L21 GaCo2Ti, (001) biaxial strain, ε = +4.5% by DFT-PBEsol (remark: without LO-TO splitting) → highest optical phonon frequency at Γ 295 1/cm